Calculated properties

At the r2SCAN+rVV10 level, PbSrSe2 (space group #141) shows a magnetic moment of 0.00 μB per atom. According to r²SCAN, AuPt4Pd (space group #12) (remark: the magnetic order is undecided) has a magnetic moment of 0.16 μB per atom. At the r²SCAN level, Rh2TlO4 (space group #59) shows a magnetic moment of 0.00 μB per atom. At the HSE level, TiZrZn2N4 (space group #7) shows a magnetic moment of 0.00 μB per atom. At the r2SCAN+U level, MoSi2O7 (space group Pnnm) shows a magnetic moment of 0.00 μB per atom. According to HSE, Cu5In2Al3O10 (space group C2/m) has a magnetic moment of 0.00 μB per atom. According to r²SCAN, Ga6In9TlK2O24 (space group #12) has a magnetic moment of 0.00 μB per atom. At the r²SCAN level, SnHfO4 (space group #18) shows a magnetic moment of 0.00 μB per atom. At the r²SCAN level, Ti6Mg22O27 (space group #166) shows a magnetic moment of 0.00 μB per atom. According to GGA-PBEsol, Ta9Ti11Ge6C16Sb2 (space group #166) has a magnetic moment of 0.00 μB per atom. According to r²SCAN, GdHO (space group #216) has a magnetic moment of 0.00 μB per atom. According to r²SCAN, PtPr (space group #62) (remark: 4f moments left out) has a magnetic moment of 0.00 μB per atom.